DFT results

Crystal	Method	Remark	Result
N41Si59 glass (2.619 g/cc)	r²SCAN+rVV10	a learned potential made the glass	Young's modulus 181.034 GPa; mean bond length 1.948 Å; formation energy -0.642 eV/atom; pressure -3.430 GPa
C46H32Si22 glass (2.333 g/cc)	r²SCAN+rVV10	a learned potential made the glass	Young's modulus 182.657 GPa; mean bond length 1.805 Å; formation energy 0.123 eV/atom; pressure 2.622 GPa
amorphous C87Si13 at 2.478 g/cm³	r²SCAN+rVV10	a learned potential made the glass	Young's modulus 269.111 GPa; mean coordination 3.330; mean bond length 1.594 Å; formation energy 0.554 eV/atom; pressure -1.013 GPa
B39H37N24 glass (2.572 g/cc)	r²SCAN+rVV10	a learned potential made the glass	Young's modulus 398.674 GPa; mean coordination 4.340; mean bond length 1.595 Å; formation energy -0.280 eV/atom; pressure 30.612 GPa
N36Si64 glass (2.738 g/cc)	r²SCAN+rVV10	a learned potential made the glass	Young's modulus 179.368 GPa; mean coordination 3.640; mean bond length 1.993 Å; formation energy -0.516 eV/atom; pressure 0.856 GPa
H28N29Si43 glass (2.331 g/cc)	r²SCAN+rVV10	a learned potential made the glass	Young's modulus 117.324 GPa; mean coordination 3.590; mean bond length 1.904 Å; formation energy -0.476 eV/atom; pressure 1.921 GPa
C82H18 glass (2.656 g/cc)	r²SCAN+rVV10	a learned potential made the glass	Young's modulus 462.730 GPa; mean coordination 3.556; mean bond length 1.506 Å; formation energy 0.454 eV/atom; pressure 9.677 GPa
amorphous C69H31 at 1.960 g/cm³	r²SCAN+rVV10	a learned potential made the glass	Young's modulus 176.992 GPa; mean coordination 3.270; mean bond length 1.450 Å; formation energy 0.247 eV/atom; pressure 4.390 GPa
B50N50 glass (2.188 g/cc)	r²SCAN+rVV10	a learned potential made the glass	Young's modulus 186.510 GPa; mean coordination 3.016; mean bond length 1.459 Å; formation energy -0.991 eV/atom; pressure -1.077 GPa
C40H22Si38 glass (1.914 g/cc)	r²SCAN+rVV10	a learned potential made the glass	Young's modulus 113.630 GPa; mean bond length 1.908 Å; formation energy 0.141 eV/atom; pressure -4.384 GPa
C45H16Si39 glass (2.617 g/cc)	r²SCAN+rVV10	a learned potential made the glass	Young's modulus 254.184 GPa; mean bond length 1.898 Å; formation energy 0.094 eV/atom; pressure -4.109 GPa
B9C22N21Si48 glass (2.613 g/cc)	r²SCAN+rVV10	a learned potential made the glass	Young's modulus 204.028 GPa; mean bond length 1.906 Å; formation energy -0.223 eV/atom; pressure -6.759 GPa
B63H37 glass (1.766 g/cc)	r²SCAN+rVV10	a learned potential made the glass	Young's modulus 138.732 GPa; mean coordination 6.205; mean bond length 1.775 Å; formation energy 0.065 eV/atom; pressure 8.175 GPa
B19C28N27Si26 glass (2.899 g/cc)	r²SCAN+rVV10	a learned potential made the glass	Young's modulus 297.681 GPa; mean coordination 3.604; mean bond length 1.696 Å; formation energy -0.312 eV/atom; pressure 4.234 GPa
B55N21Si24 glass (2.446 g/cc)	r²SCAN+rVV10	a learned potential made the glass	Young's modulus 208.976 GPa; mean coordination 4.310; mean bond length 1.829 Å; formation energy -0.138 eV/atom; pressure -2.085 GPa
amorphous B53Si47 at 2.061 g/cm³	r²SCAN+rVV10	a learned potential made the glass	Young's modulus 134.099 GPa; mean coordination 4.873; mean bond length 2.029 Å; formation energy 0.322 eV/atom; pressure -4.768 GPa